Calculated properties

The initial uptake of dicarbonyl(methylcyclopentadienyl)(nitrosyl)molybdenum with no inhibitor on bare C54-TiSi2(001) substrate against an amorphous SiO2 substrate with 4.1 × 10¹⁴ OH/cm² (precursor at 10 Pa) was studied in transition-state theory on r2SCAN+rVV10 (no better than guessing on published processes) (remark: this method missed its lab check on sticking probabilities; first steps on ideal surfaces, not a film's selectivity; one patch of a glass that a learned potential made; the slab has a lower form; this approach missed its lab check on selectivity; uptake on TiSi2(001) may be too high), where its log₁₀(r(TiSi2(001))/r(SiO2)), T = 150 °C equals 13.4, its log₁₀(r(TiSi2(001))/r(SiO2)), T = 250 °C equals 11.8 and its log₁₀(r(TiSi2(001))/r(SiO2)), T = 350 °C equals 10.7.